Calculated properties

At the HSE06 ΔSCF on r2SCAN+rVV10 geometries level, a surface Si atom (bonded to 3 Si, and to C of the adsorbate; 0.3 Å below the adsorbate-free surface's top heavy atom) beside intact adsorbed CoCp(CO)2 on bare Si(100) slab with p(2×2) dimer buckling (surface concentration Γ = 0.85 nm⁻²) (remark: its lab check passed, but had no case like this; partly dissociated, with a bond stretched by over 18%) shows a core-level Si 2p3/2 binding energy (from the vacuum level of the adsorbate-free surface, calibrated to one measured line) of 104.49 eV and a core-level Si 2p3/2 binding-energy shift (relative to the substrate's own line) of 0.19 eV.